DFT results

r2SCAN+rVV10 gives Ge$_2$In$_2$STe$_4$ in #164 (fixed Sn$_2$In$_2$STe$_4$ cell) a mean nearest-neighbour (NN) spacing of 2.883 Å and an average Ge-site bond length (6 nearest neighbors) of 2.905 Å.

HSE12 predicts that Pb$_2$MnTeO$_6$ in #225 (fixed Ba$_2$MnTeO$_6$ cell) has a calculated E$_g$ of 3.30 eV.

r2SCAN+SOC gives In$_3$BNSb$_3$ in #160 a D(E) averaged from about 0.2 eV below to about 0.2 eV above E$_F$ of 0.235 states/eV per atom.

WC predicts that SrO in #194 (relaxed from P63/mmc) (remark: doubtful: it includes the strain energy of another functional's geometry) has an energy relative to the rock-salt phase of 75.65 meV per atom.